First-principles data

Calculations on a surface Si atom (bonded to 4 Ni and Si, and to N of the adsorbate; 0.1 Å above the adsorbate-free surface's top heavy atom; one of 2 alike) beside intact adsorbed Zr(NMe2)4 on clean NiSi(010) slab (Miller indices referred to the Pnma cell with b shortest) (coverage 0.44 per nm²) with PBEsol ΔSCF on r²SCAN+rVV10 geometries (remark: its lab check passed, but had no case like this; the thin slab distorts; the surface is metastable, as it has a lower form; partly dissociated, with a bond stretched by over 18%) yield a Si 2p3/2 core-level binding energy (CLBE, Fermi-level reference, aligned to one measured peak) of 99.83 eV and a Si 2p3/2 core-level shift with respect to the substrate line of 0.06 eV.

With PBEsol ΔSCF on r²SCAN+rVV10 geometries, we obtain for a Si atom (bonded to N and 3 C) of intact adsorbed SiMe3(NMe2) on fluorinated monoclinic HfO2(001) surface with 7.6 bridging F atoms per nm² (coverage 0.95 per nm²) (remark: its lab check passed, but had no case like this; one of several forms of this termination; the surface is metastable, as it has a lower form) a Si 2p3/2 binding energy (referenced to the vacuum level of the adsorbate-free surface, calibrated to one measured line) of 106.29 eV.

Calculations on a surface Si atom (bonded to Si, and to 3 O of the adsorbate; 1.7 Å below the adsorbate-free surface's top heavy atom) beside reacted RuO4 (split into ClO2Ru (with Cl from the slab, on Si) and 2 × O (on Si)) on chlorine-passivated Si(111) surface with one Cl per outermost Si atom (coverage 0.87 per nm²) with PBEsol ΔSCF on r²SCAN+rVV10 geometries (remark: its lab check passed, but had no case like this; other products may be lower) yield a Si 2p3/2 binding energy (referenced to the vacuum level of the adsorbate-free surface, calibrated to one measured line) of 106.55 eV and a Si 2p3/2 core-level shift with respect to the substrate line of 1.41 eV.

Calculations on a surface Si atom (bonded to O and 2 C, and to O of the adsorbate; 1.2 Å below the adsorbate-free surface's top heavy atom) beside reacted CF3COOH (turned into C3H4F3O2 (with CH3 from the slab, on Si)) on OSiMe3- and OH-terminated amorphous SiO2 (2.1 and 2.1 per nm², respectively) (coverage 0.69 per nm²) with HSE06 ΔSCF on r²SCAN+rVV10 geometries (remark: its lab check passed, but had no case like this; one small patch, and a learned potential made the glass; the surface is metastable, as it has a lower form; other products may be lower) yield a Si 2p3/2 binding energy (referenced to the vacuum level of the adsorbate-free surface, calibrated to one measured line) of 106.42 eV and a Si 2p3/2 core-level shift with respect to the substrate line of -2.01 eV.

With r²SCAN ΔSCF on r²SCAN+rVV10 geometries, we obtain for a Si atom (in C6H18N3Si; bonded to H and 3 N, and to N of the surface) of reacted SiH(NMe2)3 (split into C6H18N3Si (on N and Si) and H (on N)) on clean β-Si3N4(0001) surface (coverage 0.67 per nm²) (remark: its lab check passed, but had no case like this; the surface is metastable, as it has a lower form; other products may be lower) a Si 2p3/2 binding energy (referenced to the vacuum level of the adsorbate-free surface, calibrated to one measured line) of 107.41 eV, a Si 2p3/2 core-level shift with respect to the substrate line of 0.60 eV, a ΔBE_initial(Si 2p3/2) vs. substrate peak of 0.62 eV and a relaxation contribution to the Si 2p3/2 chemical shift with respect to the substrate peak of -0.02 eV.

With PBEsol ΔSCF on r²SCAN+rVV10 geometries, we obtain for a surface Si atom (bonded to 3 Ge, and to O of the adsorbate; 4.4 Å below the adsorbate-free surface's top heavy atom) beside reacted O3 (split into 3 × O (on Si)) on clean p(2×2)-reconstructed Si0.5Ge0.5(100) surface with asymmetric dimers (coverage 0.82 per nm²) (remark: one random arrangement of the alloy; other products may be lower) a Si 2p3/2 binding energy (referenced to the vacuum level of the adsorbate-free surface, calibrated to one measured line) of 105.07 eV and a Si 2p3/2 core-level shift with respect to the substrate line of 0.78 eV.

Calculations on a Si atom (in SiH; bonded to H, and to 4 W of the surface) of the adsorbed product of the step SiH2* → SiH* + H* (earlier: SiH4 dissociates at its bond to H, then the fragment gives H to the face) on W(110) (clean surface) (coverage 0.88 per nm²) with PBEsol ΔSCF on r²SCAN+rVV10 geometries (remark: its lab check passed, but had no case like this; the product may have lower forms) yield a Si 2p3/2 core-level binding energy (CLBE, Fermi-level reference, aligned to one measured peak) of 98.84 eV.